[hybrid DFT (HSE06)] InAl2Ga4P4Sb3 (Cm): computed band gap = 0.82 eV